(100)-oriented MgSc₂Pt₂ surface (P4/mbm, no. 127), 11.2 Å thick film | r²SCAN | surface formation energy 1.58 J/m2
(100)-oriented BaPt₂Zn₄ surface (P4₂/mnm, no. 136), 3.9 Å thick film | LDA (remark: doubtful: it includes the strain energy of another functional's geometry) | surface formation energy 1.71 J/m2
(010)-oriented Mg₈Ag₂In surface (Imm2, no. 44), 21.3 Å thick film | WC (remark: doubtful: it includes the strain energy of another functional's geometry) | surface formation energy 0.78 J/m2
Y2NiP (Amm2), (010) surface, 11.6 Å film | WC | surface formation energy 1.75 J/m2
(100)-oriented Rb₃O₄F surface (I4/mmm, no. 139), 6.1 Å thick film | SevenNet-0 (machine-learned potential) | surface formation energy 0.28 J/m2
Pt (Fm-3m), (111) surface, 9.0 Å film | HSE06 (remark: doubtful: it includes the strain energy of another functional's geometry) | surface formation energy 1.58 J/m2; vs experiment: Pt (Fm-3m): mean surface energy = 2.28 J/m² (at the melting point)
(112̄0)-oriented CoNiCu₂ surface (R3̄m, no. 166), 3.7 Å thick film | r2SCAN+SOC (remark: doubtful: it includes the strain energy of another functional's geometry) | surface formation energy 2.16 J/m2
YScPt2 (Fm-3m), (110) surface, 9.5 Å film | optB88-vdW (remark: doubtful: it includes the strain energy of another functional's geometry) | surface formation energy 1.22 J/m2
RbPS3 (Immm), (110) surface, 21.4 Å film | HSE06 | surface formation energy 0.06 J/m2
(100)-oriented Ag₂S surface (P2₁2₁2₁, no. 19), 8.8 Å thick film | GGA-PBEsol | surface formation energy 0.22 J/m2
(112̄0)-oriented Mg₂YPd₄Al surface (R3̄m, no. 166), 11.3 Å thick film | vdW-DF2 (remark: doubtful: it includes the strain energy of another functional's geometry) | surface formation energy 0.81 J/m2
(110)-oriented AuSn₄ surface (I4₁/a, no. 88), 4.4 Å thick film | GGA-PBEsol | surface formation energy 0.51 J/m2
(001)-oriented Co₄Ni surface (Immm, no. 71), 12.2 Å thick film | GGA-PBEsol | surface formation energy 2.96 J/m2
(112̄0)-oriented LaAgSeTe surface (R3̄m, no. 166), 7.1 Å thick film | GGA-PBEsol | surface formation energy 0.47 J/m2
(100)-oriented Zr₂PtGe₂ surface (P4/mbm, no. 127), 13.1 Å thick film | r2SCAN+SOC (remark: doubtful: it includes the strain energy of another functional's geometry) | surface formation energy 1.63 J/m2
(010)-oriented ScBiSe₃ surface (P2₁/m, no. 11), 5.9 Å thick film | r²SCAN | surface formation energy 0.66 J/m2
(100)-oriented AgBiF₄ surface (I4₁md, no. 109), 11.5 Å thick film | HISS+SOC (remark: doubtful: it includes the strain energy of another functional's geometry) | surface formation energy 0.18 J/m2
(112̄0)-oriented HfZr₂TiN₄ surface (P6̄m2, no. 187), 4.6 Å thick film | GGA-PBEsol | surface formation energy 2.76 J/m2
(100)-oriented Mg₂AgAlSe₄ surface (I4̄2m, no. 121), 11.9 Å thick film | MACE-MPA-0 (machine-learned potential) | surface formation energy 0.71 J/m2
(010)-oriented Pt₅PdGe₂Si surface (Amm2, no. 38), 22.8 Å thick film | PET-OMAD-S (machine-learned potential) | surface formation energy 1.44 J/m2
(001)-oriented HfTa₅W₆ surface (Immm, no. 71), 13.7 Å thick film | r2SCAN+SOC (remark: doubtful: it includes the strain energy of another functional's geometry) | surface formation energy 3.09 J/m2
Sc6BiSe3 (P21/m), (100) surface, 10.0 Å film | HSE06 (remark: doubtful: it includes the strain energy of another functional's geometry) | surface formation energy 0.89 J/m2
(100)-oriented In₂GaTe₃ surface (I4/mmm, no. 139), 8.6 Å thick film | MACE-MPA-0 (machine-learned potential) | surface formation energy 0.12 J/m2
(001)-oriented Sc₃MnC₃ surface (Cmcm, no. 63), 7.0 Å thick film | HSE06 (remark: doubtful: it includes the strain energy of another functional's geometry) | surface formation energy 1.43 J/m2